Simulation summary

We ran DFT-r2SCAN on the 10 non-hydroxyl O atoms (those within 4 Å of the defect) at interstitial H (charge -1; as a hydroxyl; nearest metals Zn at 2.4 Å, Zn at 2.6 Å, Zn at 2.6 Å, Zn at 2.6 Å and Zn at 2.7 Å) in amorphous Ga-Zn-O with Ga:Zn = 1:2 (remark: not checked against measurements; a learned potential made the glass; metals trap two of the electrons, and in HSE06 such forms are almost never as stable as charge +1; includes a lasting rearrangement of the glass; without the cell's charged background, about 0.2 eV higher per unit of positive charge) and found that its mean initial-state O 1s binding-energy shift (relative to the same atoms without the defect) is -0.01 eV.
When an O atom (bonded to 2 O at 1.40 to 1.41 Å with an angle of 107°; bonded to the added O; 6.2 Å into the amorphous InGaZnO4 from the other interface) at interstitial O (charge +2; 6.2 Å into the amorphous InGaZnO4 from the interface) in a stack of amorphous SiO₂/amorphous InGaZnO₄ heterostructure is calculated with r2SCAN ΔSCF on HSE06 geometries (remark: atoms' shifts narrowly missed their lab check; one small model of the interface; includes a wider rearrangement of the stack; an unsure alignment; atoms move off their sites), the core-level O 1s binding-energy shift (relative to the same atom without the defect) is 5.42 eV.
We ran r2SCAN+rVV10 on rev-vdW-DF2 geometries on an ordered monolayer of the thiol C6H5F9S (R-SH → RS* + ½ H2, R = 1H,1H,2H,2H-perfluorohexyl) on bare (0001)-oriented cobalt surface (3.81 molecules per nm², 2 per cell) (remark: not checked against measurements; uncertain by about 0.2 μB) and found that its change in the ferromagnetic slab's spin moment on coating is 0.1 μB per molecule.
When the reaction O-GaCl2* + H → O-GaCl* + HCl (ligand's removal by a hydrogen atom; following O-H* + GaCl3 → O-GaCl2* + HCl; the grafted Ga is bonded to one O and one OH of the surface) on hydroxylated α-cristobalite SiO₂(101) with 4.9 single silanols per nm² (1.63 nm² cell) is calculated with HSE06-D3(BJ)//r2SCAN+rVV10 (remark: not checked against measurements), the adsorption energy before reaction (negative if bound) is -0.05 eV, the reaction energy (from the separated reactants to the separated products) is 0.04 eV, the reaction energy (from the separated reactants to the adsorbed products, before desorption) is -0.37 eV and the desorption energy of the gaseous product is 0.41 eV.